Computed values

r²SCAN molecular dynamics run on bare (100) face of W, one impact of a neutral 25 eV He atom, incident along the normal, on a line that passes 1.87 Å from W at the top and 1.94 Å from W at the top, slab at 0 K, depths below the host's highest atom, negative above it (remark: one trajectory, not a mean) finished: depth of the projectile (at 0.4 fs) = -2.97 Å, depth of the projectile (at 2.3 fs) = -2.32 Å, depth of the projectile (at 4.1 fs) = -1.67 Å, depth of the projectile (at 6.1 fs) = -1.02 Å, depth of the projectile (at 8 fs) = -0.38 Å, depth of the projectile (at 10.2 fs) = 0.27 Å
r²SCAN molecular dynamics run on bare Pt(111), one impact of a neutral 6.8 eV Xe atom, incident at 45° from the normal, on a line that passes 1.61 Å from Pt at the top and 0.84 Å from Pt at the top, slab at 0 K, depths below the host's highest atom, negative above it (remark: one trajectory, not a mean) finished: depth of the projectile (at 135.5 fs) = -2.08 Å, depth of the projectile (at 186.9 fs) = -2.48 Å, depth of the projectile (at 236.4 fs) = -3.04 Å, depth of the projectile (at 310.3 fs) = -3.93 Å, depth of the projectile (at 359.8 fs) = -4.52 Å
r²SCAN molecular dynamics run on graphite (0001) substrate, one impact of a neutral 14 eV Ar atom, incident at 45° from the normal, on a line that passes 1.26 Å from C at the top and 0.43 Å from C at the top, slab at 0 K, depths below the host's highest atom, negative above it (remark: one trajectory, not a mean) finished: depth of the projectile (at 1.3 fs) = -3.34 Å, depth of the projectile (at 9.2 fs) = -2.88 Å, depth of the projectile (at 17.2 fs) = -2.43 Å, depth of the projectile (at 25.6 fs) = -2.01 Å, depth of the projectile (at 33.1 fs) = -1.74 Å, depth of the projectile (at 35.2 fs) = -1.70 Å
r²SCAN molecular dynamics run on adsorbate-free buckled-dimer Si(100)-p(2×2) surface, one impact of a neutral 5 eV H atom, incident along the normal, on a line that passes 1.79 Å from Si at the top and 0.84 Å from Si 1.4 Å below the top, slab at 0 K, depths below the host's highest atom, negative above it (remark: the slab is thin for this impact; one trajectory, not a mean) finished: depth of the projectile (at 104.1 fs) = 14.57 Å
r²SCAN molecular dynamics run on clean monoclinic HfO2(-111) surface, one impact of a neutral 50 eV Ar atom, incident along the normal, aimed at a point 0.1 Å from the highest Hf atom, on a line that passes 1.69 Å from O at the top and 0.10 Å from Hf 0.9 Å below the top, slab at 0 K, depths below the host's highest atom, negative above it (remark: the pseudopotentials make the closest collision's repulsion too high; one trajectory, not a mean) finished: depth of the projectile (at 26.8 fs) = -0.54 Å, depth of the projectile (at 33.8 fs) = -1.20 Å, depth of the projectile (at 40.2 fs) = -1.84 Å, depth of the projectile (at 46.5 fs) = -2.48 Å
r²SCAN molecular dynamics run on bare (111) face of Cu, one impact of a neutral 15 eV Ar atom, incident along the normal, aimed at a point 0.1 Å from the highest Cu atom, on a line that passes 0.10 Å from Cu at the top and 1.36 Å from Cu 2.1 Å below the top, slab at 0 K, depths below the host's highest atom, negative above it (remark: one trajectory, not a mean) finished: depth of the projectile (at 79.2 fs) = -2.50 Å, depth of the projectile (at 98 fs) = -3.14 Å, depth of the projectile (at 116.7 fs) = -3.78 Å